Computed values

We ran DFT-r2SCAN on hexagonal Hf3Al3C5 [P63/mmc, no. 194] and found that its ρ is 8.61 g/cm3, its energy above the lowest-energy combination of other phases is -4 meV atom⁻¹, its cohesive energy is 6.92 eV atom⁻¹ and its electronic density of states at the Fermi level N(EF) is 0.07 per eV per atom.